| crystal | space group | method | result |
|---|---|---|---|
| gallium aluminum indium antimonide (GaAl2In2Sb5) | Cm | DFT (r2SCAN) | average distance d_avg from Al to the 4 nearest atoms 2.684 Å; average distance d_avg from In to the 4 nearest atoms 2.821 Å |
| Al4AsP2Sb | Pm | DFT (r2SCAN) | average distance d_avg from Al to the 4 nearest atoms 2.471 Å |
| Al3InP2Sb2 | Fmm2 | DFT (PBEsol) | average distance d_avg from Al to the 4 nearest atoms 2.523 Å |
| aluminum gallium arsenide (Al2GaAs3) | Cc | DFT (PBEsol) | average distance d_avg from Al to the 4 nearest atoms 2.459 Å |
| Al6As3P2Sb | Cm | DFT (r2SCAN) | average distance d_avg from Al to the 4 nearest atoms 2.466 Å |
| Al3Ga5As8 | Cm | DFT (r2SCAN) | average distance d_avg from Al to the 4 nearest atoms 2.455 Å |
| gallium aluminum indium phosphide (Ga2AlInP4) | Pm | DFT (PBEsol) | average distance d_avg from Al to the 4 nearest atoms 2.385 Å; average distance d_avg from In to the 4 nearest atoms 2.493 Å |
| Al3InPAs2Sb | Pmm2 | DFT (PBE) | average distance d_avg from Al to the 4 nearest atoms 2.537 Å |
| Al3As3GaP | Pm | DFT (PBEsol) | average distance d_avg from Al to the 4 nearest atoms 2.434 Å |
| Al3As3GaSb | Pm | DFT (r2SCAN) | average distance d_avg from Al to the 4 nearest atoms 2.513 Å; average distance d_avg from Ga to the 4 nearest atoms 2.513 Å |
| Al5Ga2InSe5Te3 | Pm | r2SCAN+D3(BJ) | average distance d_avg from Al to the 4 nearest atoms 2.542 Å |
| In3Ga3Al2N8 | Cm | DFT (PBE) | average distance d_avg from Al to the 4 nearest atoms 1.968 Å |
| ScAlB2N4 | Pm | DFT (PBEsol) | average distance d_avg from Al to the 4 nearest atoms 1.919 Å; average distance d_avg from Sc to the 4 nearest atoms 2.040 Å |
| θ-Al2O3 | C2/m | DFT (PBEsol) | average distance d_avg from Al to the 4 nearest atoms 1.832 Å |
| AlAsGa3P3 | Amm2 | DFT (PBEsol) | average distance d_avg from Al to the 4 nearest atoms 2.384 Å |
| indium aluminum gallium phosphide (In8Al3GaP12) | P1 | DFT (PBEsol) | average distance d_avg from Al to the 4 nearest atoms 2.391 Å |
| ordered Al0.5In0.5N | Cm | DFT (PBE) | average distance d_avg from Al to the 4 nearest atoms 1.947 Å |